Simulation summary

| Compound | Case | Theory | Remark | Fermi-level density of states of cation layer 13 [per eV per cation] | Fermi-level density of states of cation layer 14 [per eV per cation] | Fermi-level density of states of cation layer 15 [per eV per cation] | Fermi-level density of states of cation layer 16 [per eV per cation] | Fermi-level density of states of cation layer 17 [per eV per cation] |
|---|---|---|---|---|---|---|---|---|
| short-circuited Al(001)/BaTiO3(001)/Al(001) capacitor with a tetragonal P4mm film | 17 cation planes thick, ending in BaO, fcc Al strained to fit the film, started as one domain, polarity named as it started, planes counted from the interface that the polarization points away from | r2SCAN+rVV10 | not checked against measurements; the film split into two opposed domains, so its polarization and field are only means; an electrode reconstructed | 0.012 | 0.77 | 0.0087 | 0.65 | 0.010 |